Computed values

Within HSE06 hybrid DFT, the C_N-S_N associate in aluminum nitride (AlN) (charge +1, spin 1/2, about Cs symmetry, nucleus: S with 4 Al at 2.21 to 2.30 Å, part of the defect, 2.96 Å from the atom with the most spin) (remark: the isotropic part lacks core polarization) is found to have an isotropic ³³S hyperfine coupling a of 30.9 MHz and an axial ³³S hyperfine coupling b (A∥ = a + 2b) of 7.87 MHz.